Compound; Symmetry; Theory; Result
Sr2BiIn3O8 (strontium bismuth indium oxide); R3m; r2SCAN; "Bi–O nearest-neighbor distance 2.14 Å; In–O nearest-neighbor distance 2.15 Å; Sr–O nearest-neighbor distance 2.33 Å"
PaUS4 (protactinium uranium sulfide); I41/amd; r2SCAN; "Pa–S nearest-neighbor distance 2.80 Å; U–S nearest-neighbor distance 2.86 Å"
ordered Ba0.5Ca0.5ZrO3; P4/mmm; r2SCAN; "Zr–O nearest-neighbor distance 2.03 Å; Ca–O nearest-neighbor distance 2.88 Å; Ba–O nearest-neighbor distance 2.94 Å"
Cs2BaCdCl6; Fm-3m; r2SCAN+rVV10; "Cd–Cl nearest-neighbor distance 2.60 Å; Ba–Cl nearest-neighbor distance 2.95 Å; Cs–Cl nearest-neighbor distance 3.93 Å"
Rb2NaBi; P63/mmc; r2SCAN+rVV10; "Na–Bi nearest-neighbor distance 3.34 Å; dNN(Rb–Rb) 3.86 Å"
Pd8AuSi2 (palladium gold silicide); Immm; r2SCAN; "Pd–Si nearest-neighbor distance 2.47 Å; dNN(Pd–Pd) 2.66 Å; Pd–Au nearest-neighbor distance 2.70 Å"
CsLiRuF6 (cesium lithium ruthenium fluoride); P312; r2SCAN; "Ru–F nearest-neighbor distance 1.93 Å; Li–F nearest-neighbor distance 2.04 Å; Cs–F nearest-neighbor distance 2.96 Å"
CsTaBr6 (cesium tantalum bromide); F-43m; r2SCAN+rVV10; "Ta–Br nearest-neighbor distance 2.52 Å; Cs–Br nearest-neighbor distance 3.74 Å"